Calculated properties

RPBE-D3//r2SCAN+rVV10 run on HfBr₄(ads) on dehydrated amorphous SiO₂, 1.4 free OH per 100 Å², strained Si exposed, 0.69 intact molecules per nm² (remark: the same calculation in r2SCAN+rVV10 missed its lab check; one small patch, and a learned potential made the glass; the surface is metastable, as it has a lower form; at best metastable, as a reacted form is lower in r2SCAN+rVV10) finished: binding energy to the surface (negative if bound) = -0.95 eV